| crystal | symmetry | system | functional | calculated band gap Eg [eV] |
|---|---|---|---|---|
| CsVS₂ (cesium vanadium sulfide) | C2/c | (1 0 0) facet, 10.2 Å film | PBEsol+DMFT | 0.0 |
| LaY₄Al₂ intermetallic | R3̄m | - | HISS | 0.0 |
| Hf₃Nb₂C₃N₂ | - | (110)-oriented slab, about 9 Å thick (on the ordered crystal's own axes), with Ge for the outermost C | hybrid DFT (HSE06) | 0.0 |
| ordered PbSe₀.₈Te₀.₂(0 0 1) surface | I4/mmm | 15.4 Å film | BEEF-vdW | 0.5 |
| CsTlTe (cesium thallium telluride) | P3m1 | (112̄0) facet, 14.9 Å film | HISS+SOC | 1.4 |
| Sr₂MgIn₂ intermetallic | P4/mbm | (1 0 0) facet, 11.9 Å film | hybrid DFT (HSE06) | 0.0 |
| Hf₆ZrTi₂ intermetallic | P6/mmm | (101̄0) facet, 8.4 Å film | optB88-vdW | 0.0 |
| NaYTl2Cl6 | R-3 | (11-20) surface, 11.3 Å film | rVV10 | 3.5 |
| HfSTe | P2/m | - | rev-vdW-DF2 | 0.0 |
| AgIn₄ intermetallic | I4/m | (1 0 0) facet, 6.9 Å film | HISS | 0.0 |
| Au₂Cu intermetallic | P6̄2m | (101̄0) facet, 13.0 Å film | vdW-DF3-opt1 | 0.0 |
| KFeAgF₆ (potassium iron silver fluoride) | C2 | (1 0 0) facet, 5.9 Å film | HSE12 | 3.8 |
| Rh₃Sn₄ intermetallic | P1̄ | - | DFT (LDA) | 0.0 |
| PtGaGe (platinum gallium germanide) | F4̄3m | (1 1 0) facet, 6.3 Å film | optB86b-vdW | 0.0 |
| PtPd₅ intermetallic | C2/m | (0 1 0) facet, 4.1 Å film | DFT (r2SCAN) | 0.0 |
| Co₄PtNi₈ intermetallic | C2/m | (1 0 0) facet, 11.7 Å film | hybrid DFT (HSE06) | 0.0 |
| In₄GaBAs₆ | Pm | - | DFT (LDA) | 0.0 |
| MgAg₂TeSe₄(1 1 0) surface | Imma | 13.9 Å film | DFT (r2SCAN) | 0.0 |
| CaCuAu₃Al₈ intermetallic | C2/m | - | DFT (LDA) | 0.0 |
| ordered PtSe₁.₅Te₀.₅ | P2₁/m | 2D slab, 2 layers | r2SCAN+D3(BJ) | 0.0 |
| Mg₅In₂Sn₂ intermetallic | C2/m | (0 0 1) facet, 6.2 Å film | hybrid DFT (HSE06) | 0.0 |
| Sc₂Se (scandium selenide) | Pnma | - | DFT (LDA) | 0.0 |
| Nb₆VPt intermetallic | I4/mmm | (1 0 0) facet, 6.8 Å film | DFT (PBEsol) | 0.0 |
| BeZn₃Te₄ (beryllium zinc telluride) | P4̄3m | - | DD-RSH-CAM | 3.0 |
| ordered Ta₂W₀.₅Mo₂.₅ | P4/mmm | - | hybrid DFT (HSE06) | 0.0 |
| AuPd₂InSn₂ intermetallic | P3̄m1 | (112̄0) facet, 9.1 Å film | optPBE-vdW | 0.0 |
| RbHS (rubidium bisulfide) | R3m | (112̄0) facet, 7.7 Å film | hybrid DFT (HSE06) | 3.8 |
| ordered BaPt₂As₀.₇₅P₀.₂₅ | C222 | - | DFT (r2SCAN) | 0.0 |
| TiV3Pd8 | C2/m | - | optPBE-vdW | 0.0 |
| PdSnS (palladium tin sulfide) | P2₁3 | (0 0 1) facet, 9.2 Å film | hybrid DFT (HSE06) | 0.7 |
| BeZn₂SeTe₂(112̄0) surface | P3m1 | 4.1 Å film | HISS | 3.9 |
| ZrIrCoZn intermetallic | F4̄3m | (1 1 0) facet, 6.5 Å film | DFT (r2SCAN) | 0.0 |